Computed values

Q: What does RPBE//rev-vdW-DF2 give for the reaction CuO(hfac)* → Cu(hfac)* + O* on Cu(111) (hfac: hexafluoroacetylacetonate)?
A: The barrier height from the adsorbed reactant to the transition state is 0.19 eV.

Q: What does r2SCAN + a Boltzmann size-effect model give for cubic Li2PtIn intermetallic (space group No. 216) (monocrystalline with (110) top facet, current flow along [1-10], zero surface specularity) (remark: not checked against measurements; its bulk resistivity comes from a calculation that missed its lab check)?
A: The ρ_film (5 nm, 295 K) is 15.1 uOhm cm, the ρ_film (10 nm, 295 K) is 12.1 uOhm cm and the ρ_film (20 nm, 295 K) is 10.4 uOhm cm.

Q: What does rev-vdW-DF2//r2SCAN+rVV10 give for the etch step (*O)Si(CH3)3 + HCl(g) + H2O(g) → (*O)SiCl(CH3)2 + CH4(g) + H2O(g) (HCl replacing CH3, with H2O as the proton's relay) on α-cristobalite SiO2(101) surface with 2.4 trimethylsiloxy groups/nm² and 2.4 OH/nm² (surface area of 1.63 nm² per cell) (remark: not checked against measurements)?
A: The E_ads of both molecules together before reaction (negative if bound) is -1.22 eV, the reaction energy from the separated reactants to the separated products is -1.21 eV, the reaction energy with products still adsorbed, relative to the separated reactants is -1.67 eV and the desorption energy of the two gaseous products together is 0.46 eV.

Task: estimate the LDA result for zinc blende Al0.83Sc0.17N with La on 12.5% of the cation sites (stress-free, one quasi-random Al34Sc8La6N48 cell) (remark: not checked against measurements).
Answer: ΔE vs. wurtzite (B4) 69.9 meV per formula unit

Task: estimate the PBEsol result for the band of the umbrella of SiH3 bonded to Ge (one mode per cell) at the reacting site after the step SiH4(g) → SiH3* + H* (at two bonded surface atoms (bare Ge and bare Ge)) on otherwise H-covered Ge(110) (1.4 nm² cell) (remark: the product may have lower forms).
Answer: band position (harmonic approximation) 796 cm^-1

Task: estimate the DD-r2SCAN result for an Al(Zn)-N(O) pair in monoclinic InGaZnO4 (indium gallium zinc oxide) (space group No. 10) (ordered cation distribution, stable (not metastable) configuration for each charge state) (remark: not checked against measurements).
Answer: lowest principal elastic dipole moment at charge 0 (positive sign: defect expands the lattice) -6.6 eV, intermediate principal elastic dipole component, charge 0 (sign convention: positive = expansive) -5.9 eV and maximum eigenvalue of the elastic dipole tensor P_ij for q = 0 (positive = expansive) -2.6 eV

Q: What does r2SCAN+rVV10 give for the etch step (*N)2SiF2 + H2O(g) → (*N)SiF2(OH) + *NH (H2O breaking the Si-N back bond; once the site has reacted with 1 HF; the site also has a dative bond to *NH) on amorphous Si3N4 with 4.3 NH2 and 4.3 NH per nm² (at the Si that starts bonded to F at 1.64, F at 1.68, N at 1.86, N at 1.96 and N at 1.97 Å, whose 1.96 Å bond breaks, 1.16 nm² cell) (remark: not checked against measurements; one patch of a glass that a learned potential made; one site of one small amorphous model; other bonds change too; the surface is metastable, as it has a lower form)?
A: The reaction energy from separated reactants to product at the most favorable site found is -4.00 eV.

Task: estimate the HSE06 (partly with r2SCAN force constants) + T-matrix and Boltzmann transport result for the point defect Ag(C) in 4H-SiC (4H, hexagonal carbon site, +3 charge state, electron-phonon scattering neglected, isotropic average) (remark: the same calculation in r2SCAN missed its lab check on dopants that give free carriers; the defect's scattering is probably a little low; from a small supercell, whose images affect the defect strongly).
Answer: κ_lat(300 K) at a defect concentration of 1×10¹⁷ cm⁻³ 467 W/mK, k_L (300 K, defect conc. 1e18 cm⁻³) 444 W/mK, lattice heat conductivity for 1 × 10¹⁹ defects per cubic centimeter at 300 K 357 W/mK and κ_ph (T = 300 K, N_def = 1 × 10²⁰ cm⁻³) 151 W/mK

Task: estimate the PBEsol result for polar orthorhombic (Pca21) HfO2 with Gd on 12.5% of the cation sites, Ge on 6.25% of the cation sites and compensating vacancies on 3.12% of the O sites (stress-free, one quasi-random Hf26Gd4Ge2O62 cell, single domain, axis 1 the long one and 3 along the polarization as counted from fluorite) (remark: not checked against measurements).
Answer: piezo coefficient d33 -1.7 pm/V, piezo coefficient d31 1.2 pm/V, piezo coefficient d32 -1.9 pm/V, piezo coefficient d15 6.6 pm/V, piezo coefficient d24 17.2 pm/V and d33,f (clamped film, along c) -1.98 pm/V

Task: estimate the r2SCAN on r2SCAN+rVV10 geometries result for a Cl atom (bonded to Zn of the surface) of reacted AlMe2Cl (split into C2H6Al (on O) and Cl (on Zn)) on hydroxylated (0001) slab of wurtzite ZnO (bridging OH: 5.6 nm⁻²) (0.92 nm⁻² coverage) (remark: the slab has an unscreened polarization field; other products may be lower).
Answer: initial-state Bader charge of Cl (no core hole) -0.69 e, final-state Bader charge of Cl, including the core-hole charge 0.01 e and extra electrons in the adsorbate's Bader volumes with the core hole relative to the ground state (overestimate of charge transfer) 0.26

Q: What does r2SCAN+rVV10 give for the reaction Ge2H6(g) → GeH3* + GeH3* (dissociative adsorption) at the two atoms of one dimer (bare Si and bare Si) on strained Si0.75Ge0.25(001)-(2×1):H, lattice-matched in plane to Si (−1.0%), with the reaction site excluded from the H coverage (A = 2.36 nm² per surface cell) (remark: not checked against measurements; one random arrangement of the alloy)?
A: The precursor-state adsorption energy before reaction (negative = bound) is -0.53 eV and the energy of reaction, from isolated reactants to product is -2.65 eV.

Task: estimate the r2SCAN+rVV10 result for TiBr4 adsorbed on bare Ir(111) (coverage 0.98 per nm², intact).
Answer: minimum Ti-Ir distance between adsorbate Ti and surface Ir 2.35 angstrom, minimum Br-Ir distance between adsorbate Br and surface Ir 2.53 angstrom and largest Br-Ti bond length change upon adsorption 0.276 angstrom